| Crystal | Symmetry | Case | Functional | Remark | Result |
|---|---|---|---|---|---|
| slab model of the orthorhombic Pca21 ZrO2 (101) surface (free-standing, 12 cation layers) | - | spontaneous polarization along c, (1×2) supercell, 1 O²⁻/74 Å² shifted from the − face to the + face | PBEsol on r2SCAN+rVV10 geometries | not checked against measurements | surface energy (mean of both faces) 1.62 J/m²; energy relative to the bulk monoclinic (P21/c) phase 364.6 meV per cation; energy of the crystal that it was cut from relative to the bulk monoclinic (P21/c) phase 52.3 meV per cation; vacuum level at the polarization's positive face minus that at its negative face 0.52 eV |
| slab model of the orthorhombic Pca21 Hf0.5Zr0.5O2 (110) surface (free-standing, 8 cation layers) | - | [001] polar axis, layer-by-layer Hf/Zr ordering, adsorbate-free (2×1) cell | LDA on r2SCAN+rVV10 geometries | not checked against measurements | surface energy (mean of both faces) 1.78 J/m²; energy relative to the bulk monoclinic (P21/c) phase 556.1 meV per cation; energy of the crystal that it was cut from relative to the bulk monoclinic (P21/c) phase 43.9 meV per cation; magnitude of the difference between its faces' vacuum levels 0.01 eV |
| freestanding corundum-type Al2O3 (α phase, R-3c) nanosheet with (10-10) faces and a thickness of 12 cation layers | - | indices w.r.t. 4.8×4.8×13.0 Å cell, O swapped for 2 F on both sides, 3× per side per 62 Å² | r2SCAN+rVV10 | not checked against measurements | surface energy (mean of both faces, relative to the crystal and free HF and H2O at 0 K) 0.58 J/m²; energy relative to the bulk α (corundum, R-3c) phase and free HF and H2O at 0 K 93.7 meV per cation; energy change from the bare film (per O replaced by 2 F, taking up HF and giving off H2O, negative if favorable) -2.657 eV; magnitude of the difference between its faces' vacuum levels 0.01 eV |
| free-standing (0001) film of 10 cation layers cut from layered hexagonal (P63/mmc) ZnO | - | pristine surface, indexed using lattice parameters 3.4, 3.4 and 4.4 Å | PBEsol on r2SCAN+rVV10 geometries | not checked against measurements | surface energy (mean of both faces) 0.47 J/m²; energy relative to the bulk wurtzite (P63mc) phase 181.6 meV per cation; energy of the crystal that it was cut from relative to the bulk wurtzite (P63mc) phase 122.7 meV per cation; magnitude of the difference between its faces' vacuum levels 0.00 eV |
| isolated TiO2(100) slab of 5 cation planes built from the α-PbO2-like Pbcn phase | - | pristine surface, indexed using lattice parameters 4.5, 5.5 and 4.9 Å | PBEsol on r2SCAN+rVV10 geometries | not checked against measurements | surface energy (mean of both faces) 1.30 J/m²; magnitude of the difference between its faces' vacuum levels 0.00 eV |
| slab model of the orthorhombic Pca21 HfO2 (111) surface (free-standing, 4 cation layers) | - | polar c axis, OH⁻ groups added to the positive face and H⁺ ions to the negative face, 1 of each per 45 Å² surface cell | LDA on r2SCAN+rVV10 geometries | not checked against measurements | surface energy (mean of both faces, relative to the crystal and free H2O at 0 K) 1.17 J/m²; energy relative to the bulk monoclinic (P21/c) phase and free H2O at 0 K 458.4 meV per cation; energy of the crystal that it was cut from relative to the bulk monoclinic (P21/c) phase 48.6 meV per cation; energy change from the bare film (per pair of charges put on the faces, taking up H2O, negative if favorable) -2.596 eV |
| cubic AlPd (210) | No. 198 | outer planes as cut: AlPd/AlPd/Pd/Al at depths of 0.0/1.5/1.7/1.8 Å | RPBE//rev-vdW-DF2 | not checked against measurements | surface energy 1.67 J/m² |
| orthorhombic titanium disilicide (TiSi2) | No. 70 | (111) slab, outer planes as cut: Si/Si/Si/Si at depths of 0.0/0.9/1.2/2.2 Å, axes: 4.8 × 8.3 × 8.5 Å | optB88-vdW//rev-vdW-DF2 | not checked against measurements; in this method the crystal is unstable against its neighbouring phases | surface energy (at mid-range chemical potentials) 1.86 J/m² |